DFT results

RbAu₂Pb₂ (space group C2/m), Au-197 Moessbauer spectrometry
functional: DFT-r2SCAN
Mössbauer quadrupole splitting of gold: 3.20 mm/s
main component Vzz of the EFG tensor at Au: 29.9 ×10²¹ V/m²
asymmetry parameter of the electric field gradient at Au: 0.25

IrTe₂Br (space group R3m), Ir-193 Moessbauer spectrometry
functional: r2SCAN+rVV10
Mössbauer quadrupole splitting of iridium: 2.83 mm/s
main component Vzz of the EFG tensor at Ir: 18.3 ×10²¹ V/m²
asymmetry parameter of the electric field gradient at Ir: 0.00